Simulation summary

Crystal, Symmetry, Case, measured, Functional, Remark, Result
Na4ZrCO6, "C2, #5", "(010) biaxial strain, ε_∥ = +3%, ε_⊥ = 0", -, PBE0@PBE, -, theoretical E_gap 5.57 eV
cubic perovskite SrNbO3, Pm-3m, on the lattice of BaNbO3, -, LDA, -, electronic DOS in a window of about ±0.2 eV centered on the Fermi energy 0.256 states/eV per atom
Sn2GeSiO8, Pm, +3% biaxial strain in the (001) plane, -, PBEsol, -, unit-cell edge length a 4.639 angstrom; b lattice parameter 3.106 angstrom; cell length c 8.854 angstrom; density ρ 6.067 g cm⁻³; nearest-neighbor distance averaged over all atoms 1.910 angstrom; smallest first-neighbour distance of silicon 1.751 angstrom
KLaTi2Se6, "P4/mmm, #123", using the KLaHf2Se6 cell parameters, -, PBEsol, -, nearest-neighbor distance averaged over all atoms 2.762 angstrom; mean distance between the titanium site and the 6 closest atoms 2.583 angstrom
TaSe2, -, "sheet, uniaxial strain ε_xx = +0.75%, x ∥ shortest lattice vector", -, PBEsol, without LO-TO splitting, highest-frequency Γ mode without LO–TO splitting 258 cm-1
SiIn, I-4m2, -, -, PBE+D3(BJ), doubtful: it includes the strain energy of another functional's geometry, heat of formation 0.39 eV atom⁻¹
double perovskite Ba2NaReO6, -, -, -, PBE, -, heat of formation -2.31 eV atom⁻¹
zinc-blende AlP, "F-43m, #216", -1.5% [001] uniaxial strain, "unstrained AlP (cubic, F-43m): static permittivity 9.6", PBE, -, static dielectric constant 10.4
rock-salt HfC, Fm-3m, -, -, RPBE, without LO-TO splitting, highest-frequency Γ mode without LO–TO splitting 424 cm-1
Ga4SbP3, "P-43m, #215", -, -, GFN1-xTB (tight binding), -, V/N 23.9 Å³ per atom
hexagonal BN, -, +2.4% biaxial strain parallel to (0001), "unstrained BN (hexagonal (h-BN), P63/mmc): density 2.18 g/cm³; unstrained BN (hexagonal, graphite-like (B12), P63/mmc): a = 2.51, c = 6.69 Å", rev-vdW-DF2, -, unit-cell edge length a 2.570 angstrom; cell length c 6.573 angstrom; density ρ 2.192 g cm⁻³; nearest-neighbor distance averaged over all atoms 1.484 angstrom; smallest first-neighbour distance of nitrogen 1.484 angstrom; d_max from N to its first coordination shell 1.484 angstrom
Tl2TiF6, "P-3m1, #164", using the Cs2TiF6 cell parameters, -, r2SCAN, -, nearest-neighbor distance averaged over all atoms 2.166 angstrom; mean distance between the thallium site and the 12 closest atoms 3.168 angstrom